We ran r²SCAN on orthorhombic Ag2 Al1 Bi1 S4 (space group Pmn2$_1$) and found that its CBM effective mass is 0.57 m_0.
We ran r2SCAN+U on trigonal Ni1 O6 Pu1 Y1 (space group P$\bar{3}$1c) and found that its CBM effective mass is 24.00 m_0.
We ran r2SCAN+rVV10 on monoclinic C$_{12}$H$_{16}$N$_2$ (space group P2$_1$/c) and found that its CBM effective mass is 14.00 m_0.
We ran r²SCAN on rhombohedral Cr1 La6 O12 (space group R$\bar{3}$) and found that its CBM effective mass is 16.00 m_0.
We ran r²SCAN on orthorhombic La1 Li1 N3 Pa1 (space group Cmcm) and found that its CBM effective mass is 0.91 m_0.
We ran r2SCAN+rVV10 on monoclinic Cl5 Cs1 Pa1 (space group C2/c) and found that its CBM effective mass is 24.00 m_0.
We ran r2SCAN+rVV10 on triclinic C$_{20}$H$_{31}$N$_8$O$_{11}$V$_3$Zn$_2$ (space group P1) and found that its CBM effective mass is 6.10 m_0.
When AgC3O5N5 (space group P21/c) is calculated with r²SCAN, the CBM effective mass is 9.20 m_0.
When rhombohedral Ac1 Co2 O6 Pa1 (space group R$\bar{3}$) is calculated with r2SCAN+U, the CBM effective mass is 5.00 m_0.
We ran r²SCAN on BaCuTiS3 (space group Cmcm) and found that its CBM effective mass is 1.10 m_0.
When rhombohedral Ga2 Mg1 Mn1 O6 (space group R3) is calculated with r2SCAN+U, the CBM effective mass is 3.70 m_0.
When rhombohedral Na4 O8 Sc1 Y3 (space group R$\bar{3}$m) is calculated with r²SCAN, the CBM effective mass is 1.10 m_0.
When orthorhombic Cu2 Na1 O2 (space group Pnma) is calculated with r²SCAN, the CBM effective mass is 19.00 m_0.
When orthorhombic Ba1 Cu1 Gd1 S1 Se2 (space group Cmcm) is calculated with r2SCAN+rVV10, the CBM effective mass is 0.56 m_0.
When hexagonal Al1 Mn1 Nd3 S7 (space group P6$_3$) is calculated with r²SCAN, the CBM effective mass is 3.30 m_0.
When rhombohedral Ba2 F1 N1 (space group R$\bar{3}$m) is calculated with r²SCAN, the CBM effective mass is 0.57 m_0.
We ran r2SCAN+rVV10 on Tc3Se4Cl (space group P-1) and found that its CBM effective mass is 1.30 m_0.
We ran r2SCAN+rVV10 on RbZnI3 (space group Cmc21) and found that its CBM effective mass is 0.41 m_0.
When KCr(C2O4)2·2H2O (space group C2/m) is calculated with r2SCAN+U, the CBM effective mass is 9.60 m_0.
When orthorhombic Cl1 Er1 O3 Se1 (space group Pnma) is calculated with r²SCAN, the CBM effective mass is 3.80 m_0.
When cubic Ca1 Cl6 Fr2 Sn1 (space group Fm$\bar{3}$m) is calculated with r2SCAN+rVV10, the CBM effective mass is 0.75 m_0.
When triclinic Bi2 Mo2 O13 Te2 (space group P$\bar{1}$) is calculated with r²SCAN, the CBM effective mass is 6.50 m_0.
We ran r²SCAN on rhombohedral Ba3 Na1 O6 Ru1 (space group R$\bar{3}$c) and found that its CBM effective mass is 13.00 m_0.
When monoclinic Ca1 Ce1 K2 Se4 (space group P2/m) is calculated with r2SCAN+rVV10, the CBM effective mass is 35.00 m_0.
We ran r2SCAN+rVV10 on monoclinic Be1 Cl6 Na4 (space group Cc) and found that its CBM effective mass is 0.46 m_0.
We ran r2SCAN+rVV10 on monoclinic Ag1 Cl5 Cs1 Dy1 (space group C2/c) and found that its CBM effective mass is 0.60 m_0.
We ran r²SCAN on InF3 (space group Pnma) and found that its CBM effective mass is 0.40 m_0.
We ran r²SCAN on Cu4CdZnSn2S8 (space group P-42m) and found that its CBM effective mass is 0.12 m_0.
When monoclinic Cs2 Hg1 O12 Pu3 (space group C2/m) is calculated with r²SCAN, the CBM effective mass is 11.00 m_0.
When tetragonal Cd2 Ge7 O16 (space group P$\bar{4}$b2) is calculated with r²SCAN, the CBM effective mass is 0.31 m_0.
When tetragonal F4 Na1 Tl1 (space group P4/mmm) is calculated with r²SCAN, the CBM effective mass is 0.50 m_0.
When tetragonal Ag1 F6 Mg1 Tl1 (space group P4$_2$nm) is calculated with r²SCAN, the CBM effective mass is 0.60 m_0.